| formula | space group | system | theory | result |
|---|---|---|---|---|
| MnZnS2 | P3m1, #156 | - | DFT-PBE | a-axis length 3.913 Å; c 12.84 Å; volumetric mass density 3.598 g/cm3; ⟨d_NN⟩ 2.387 Å; mean nearest-neighbour (NN) distance of sulfur for a coordination number of 4 2.400 Å |
| Fe3Mn3Ge2 | P-6m2, #187 | - | DFT-PBEsol | a-axis length 5.081 Å; c 4.083 Å; volumetric mass density 8.687 g/cm3; ⟨d_NN⟩ 2.472 Å; mean nearest-neighbour (NN) distance of germanium for a coordination number of 12 2.543 Å |
| ZrCl | - | two-dimensional crystal, bilayer, 180° twist, Cl on top of Zr | PBE+D3(BJ) | a-axis length 3.396 Å; ⟨d_NN⟩ 2.622 Å; height difference Δz between the highest and lowest atoms 14.74 Å; center-to-center interlayer distance 8.874 Å |
| AlCuAg | I4mm, #107 | - | DFT-PBE | a-axis length 3.163 Å; c 8.876 Å; volumetric mass density 7.419 g/cm3; ⟨d_NN⟩ 2.624 Å; mean nearest-neighbour (NN) distance of silver for a coordination number of 14 2.880 Å |
| InS | - | two-dimensional crystal, two monolayers in the same orientation, sulfur above sulfur | PBE+D3(BJ) | a-axis length 3.868 Å; ⟨d_NN⟩ 2.534 Å; height difference Δz between the highest and lowest atoms 13.99 Å; center-to-center interlayer distance 8.800 Å |
| 2H-WSSe | P6_3mc, #186 | - | PBE+D3(BJ) | a-axis length 3.216 Å; c 12.44 Å; volumetric mass density 8.794 g/cm3; ⟨d_NN⟩ 2.452 Å; mean nearest-neighbour (NN) distance of tungsten for a coordination number of 6 2.472 Å |
| InSe | - | two-dimensional crystal, bilayer, 180° twist, Se on top of In | PBE+D3(BJ) | a-axis length 4.016 Å; ⟨d_NN⟩ 2.655 Å; height difference Δz between the highest and lowest atoms 13.77 Å; center-to-center interlayer distance 8.391 Å |
| InGaTe2 | - | sheet, two layers, turned 180°, Te over Te | PBE+D3(BJ) | a-axis length 4.177 Å; ⟨d_NN⟩ 2.690 Å; height difference Δz between the highest and lowest atoms 14.71 Å; center-to-center interlayer distance 9.385 Å |
| HfSeTe | - | two-dimensional crystal | PBE+D3(BJ) | a-axis length 3.818 Å; ⟨d_NN⟩ 2.740 Å; height difference Δz between the highest and lowest atoms 3.368 Å |
| SnS2 | - | sheet, two layers, turned 180°, S over a deeper S | PBE+D3(BJ) | a-axis length 3.659 Å; ⟨d_NN⟩ 2.580 Å; height difference Δz between the highest and lowest atoms 8.820 Å; center-to-center interlayer distance 5.857 Å |
| ZrGeSi | Fdd2, #43 | - | DFT-PBE | a-axis length 5.195 Å; lattice parameter b 9.110 Å; c 8.833 Å; volumetric mass density 6.099 g/cm3; ⟨d_NN⟩ 2.706 Å; mean nearest-neighbour (NN) distance of zirconium for a coordination number of 14 3.037 Å |
| BiSbSeTe2 | - | two-dimensional crystal, 2L, parallel, top-layer Te over bottom-layer Bi | PBE+D3(BJ) | a-axis length 4.224 Å; ⟨d_NN⟩ 2.976 Å; height difference Δz between the highest and lowest atoms 17.58 Å; center-to-center interlayer distance 10.22 Å |
| GaInPAs | Pm, #6 | - | DFT-PBE | a-axis length 7.170 Å; lattice parameter b 4.138 Å; c 7.183 Å; volumetric mass density 4.797 g/cm3; ⟨d_NN⟩ 2.473 Å; ∠(a, c) of the conventional cell 109.3 ° |
| AlBNP | P3m1, #156 | - | DFT-PBE | a-axis length 3.175 Å; c 5.333 Å; volumetric mass density 2.953 g/cm3; ⟨d_NN⟩ 1.777 Å; mean nearest-neighbour (NN) distance of phosphorus for a coordination number of 3 1.983 Å |
| BiSnSbTe4 | - | two-dimensional crystal, two monolayers in the same orientation, tellurium above tellurium | rev-vdW-DF2 | a-axis length 4.371 Å; ⟨d_NN⟩ 3.090 Å; height difference Δz between the highest and lowest atoms 26.35 Å; center-to-center interlayer distance 15.11 Å |
| Bi2SeTe2 | - | sheet | rev-vdW-DF2 | a-axis length 4.307 Å; ⟨d_NN⟩ 3.033 Å; height difference Δz between the highest and lowest atoms 7.470 Å |
| BiLiS2 | P4/mmm, #123 | - | DFT (r2SCAN) | a-axis length 3.982 Å; c 5.425 Å; volumetric mass density 5.405 g/cm3; ⟨d_NN⟩ 2.712 Å; mean nearest-neighbour (NN) distance of bismuth for a coordination number of 6 2.781 Å |
| Ga3AlP2Sb2 | Cm | - | DFT (r2SCAN) | a-axis length 15.18 Å; lattice parameter b 4.091 Å; c 7.080 Å; volumetric mass density 4.608 g/cm3; ⟨d_NN⟩ 2.449 Å; ∠(a, c) of the conventional cell 117.4 ° |
| WTe2 | - | two-dimensional crystal, two stacked monolayers, same orientation, tellurium over hollow sites | rev-vdW-DF2 | a-axis length 3.539 Å; ⟨d_NN⟩ 2.733 Å; height difference Δz between the highest and lowest atoms 10.79 Å; center-to-center interlayer distance 7.155 Å |
| HfSTe | - | sheet | PBE+D3(BJ) | a-axis length 3.673 Å; ⟨d_NN⟩ 2.668 Å; height difference Δz between the highest and lowest atoms 3.405 Å |
| CuPt-type GaInP2 | - | - | DFT-PBE | a-axis length 4.053 Å; c 19.93 Å; volumetric mass density 4.331 g/cm3; ⟨d_NN⟩ 2.434 Å; mean nearest-neighbour (NN) distance of gallium for a coordination number of 4 2.435 Å |
| Pt3Se4Te2 | - | two-dimensional crystal, 2L, parallel, top-layer Se over bottom-layer Te | PBE+D3(BJ) | a-axis length 3.863 Å; ⟨d_NN⟩ 2.581 Å; height difference Δz between the highest and lowest atoms 27.22 Å; center-to-center interlayer distance 14.68 Å |
| KLiNb2O6 | R3 | - | DFT-PBEsol | a-axis length 5.548 Å; c 13.97 Å; volumetric mass density 4.386 g/cm3; ⟨d_NN⟩ 1.980 Å; mean nearest-neighbour (NN) distance of niobium for a coordination number of 3 1.884 Å |
| AlB2N3 | P3m1 | - | DFT (r2SCAN) | a-axis length 2.752 Å; c 6.763 Å; volumetric mass density 3.392 g/cm3; ⟨d_NN⟩ 1.593 Å; mean nearest-neighbour (NN) distance of aluminum for a coordination number of 4 1.793 Å |